When KNaS2O7 (P-1, No. 2) is calculated with DFT-r2SCAN, the elastic stiffness constant C24 is 2.4 GPa, the elastic stiffness constant C25 is 2.3 GPa, the elastic stiffness constant C26 is -2.0 GPa, the elastic stiffness constant C34 is 4.8 GPa, the elastic stiffness constant C35 is -4.7 GPa and the elastic stiffness constant C36 is -0.1 GPa.